When a single Au adatom on Mo(110) is calculated with r2SCAN+rVV10, the distance to the closest Mo atom at the transition state for the easiest surface hop is 2.63 Å, the adatom height at the transition state of the easiest hop, relative to the clean surface's outermost atom is 2.20 Å, the Bader charge at the transition state of the lowest-barrier hop is -0.54 e and the magnitude of the adatom's Hirshfeld magnetic moment (spin only) at the easiest hop's transition state is 0.00 Bohr magnetons.